According to r2SCAN+rVV10, ZnAlSbTe (R3m) has a lattice thermal conductivity along a at 300 K by the Boltzmann equation in r2SCAN of 16.90 W/(m K), a lattice thermal conductivity along b at 300 K by the Boltzmann equation in r2SCAN of 16.90 W/(m K), a lattice thermal conductivity along c at 300 K by the Boltzmann equation in r2SCAN of 15.23 W/(m K), a free path beyond which half of the heat is carried at 300 K by the Boltzmann equation in r2SCAN of 98.4 nm, a mean lattice thermal conductivity with one isotope of each element at 300 K by the Boltzmann equation in r2SCAN of 16.92 W/(m K) and a share of the heat-carrying phonons' scattering that is by four-phonon collisions at 300 K by the Boltzmann equation in r2SCAN of 16.3 %.
At the r2SCAN+rVV10 level, the (011) face of orthorhombic In₂PbTe₄ (No. 66) shows a surface energy of 0.25 J/m².